When rhombohedral Ba2 Bi1 O6 Os1 [R-3, rhombohedral] is calculated with AM05 (remark: not the ground state), the largest spin moment on one atom is 1.973 μB.

When tetragonal Fe1 Ge1 K2 Te4 [I-42m, tetragonal] is calculated with M06-SX, the largest spin moment on one atom is 3.636 μB.